Simulation summary

1. Al5Ga3Te3Se3S2 in Pm: PBE+D4 hole mass (harmonic mean over directions) 0.304 m_e
2. Zr2MoWO10 in Cm: PBEsol hole mass (harmonic mean over directions) 1.924 m_e, highest zone-centre vibration of the computed cell 975.3 cm⁻¹
3. AlInGa2Zn2O8 in #6: PBE (remark: doubtful) hole mass (harmonic mean over directions) 1.192 m_e
4. antimony(III) sulfide in #166, sheet, 2-layer slab: r2SCAN+D3(BJ) (remark: doubtful) hole mass (harmonic mean over directions) 2.514 m_e
5. PbHgTe2 in #160: optB86b-vdW hole mass (harmonic mean over directions) 0.410 m_e
6. BaNCSI in P21/m: PBEsol hole mass (harmonic mean over directions) 0.923 m_e
7. WS2 in P63/mmc, sheet, 1 layer: LDA hole mass (harmonic mean over directions) 0.418 m_e
8. CsKRb2I2Br2 in #119: PBEsol+D3(BJ) (remark: doubtful) hole mass (harmonic mean over directions) 0.890 m_e
9. ordered In0.75Ga0.25Se in #6: PBE+D3 (remark: doubtful: the gap is so narrow that the bands may be inverted) hole mass (harmonic mean over directions) 0.109 m_e
10. WMoSSe3 in #8, sheet, 2-layer slab: LDA hole mass (harmonic mean over directions) 1.239 m_e
11. Al3In3WO12 in #146: WC hole mass (harmonic mean over directions) 7.245 m_e
12. Ga4TaNb3O16 in I-42m: r²SCAN hole mass (harmonic mean over directions) 1.284 m_e, energy of mixing from GaNbO4 and GaTaO4 in the I-4m2 structure 0.239 meV/atom
13. 4H-gallium monoselenide, sheet, 3-layer slab: PBE+D3(BJ) hole mass (harmonic mean over directions) 1.781 m_e
14. BaSrHf2O6 in #123: r²SCAN (remark: doubtful) hole mass (harmonic mean over directions) 1.256 m_e
15. WMoS2Te2 in Cm, sheet, 3 layers: r2SCAN+D3(BJ) hole mass (harmonic mean over directions) 2.547 m_e
16. ordered GeSe0.5Te0.5 in #26: r2SCAN+rVV10 hole mass (harmonic mean over directions) 0.471 m_e
17. YScAlN3 in C2/c: revPBE hole mass (harmonic mean over directions) 0.402 m_e
18. MgCd3HgTe5 in #44: LDA hole mass (harmonic mean over directions) 0.120 m_e
19. ZrSnSSe3 in #8: LDA (remark: doubtful: the gap is so narrow that the bands may be inverted) hole mass (harmonic mean over directions) 0.359 m_e
20. alpha-hafnium chloronitride: optB88-vdW (remark: doubtful) hole mass (harmonic mean over directions) 0.617 m_e
21. Ba4Zr2SnPbO12 in I4/mmm: r²SCAN (remark: doubtful) hole mass (harmonic mean over directions) 1.952 m_e
22. Cd2HgSeTe2 in Imm2: r²SCAN hole mass (harmonic mean over directions) 0.104 m_e
23. Al8P3As2Sb3 in Pm: r²SCAN hole mass (harmonic mean over directions) 0.268 m_e
24. ScInGa2B4N8 in #5: PBEsol (remark: doubtful) hole mass (harmonic mean over directions) 1.364 m_e